| Compound | Space group | Theory | Remark | ΔEf [eV atom⁻¹] |
|---|---|---|---|---|
| PbSnBi₂ | P3m1, trigonal | SevenNet-l3i5 (machine-learned potential) | doubtful: it relaxed to a cell whose proportions differ from the given one's by over 8% | 0.1 |
| Ta₂Nb₂P₃N | C2, monoclinic | DFT-PBEsol | - | -0.9 |
| TiSnSe₄ | Imma, orthorhombic | MACE-MPA-0 (machine-learned potential) | - | -0.7 |
| MoSn2 | P6222 | SCAN | doubtful: it includes the strain energy of another functional's geometry | 0.2 |
| MgNi2Ga | Fm-3m | r²SCAN+rVV10 | doubtful: it includes the strain energy of another functional's geometry | -0.3 |
| TiGeN₂O | Cc, monoclinic | DFT-PBEsol | - | -1.3 |
| BiSbSe2Te | C2/m | vdW-DF-cx | doubtful: it includes the strain energy of another functional's geometry | -0.3 |
| Ti3Ni3CdSi2 | Amm2 | MACE-MPA-0 (machine-learned potential) | - | -0.5 |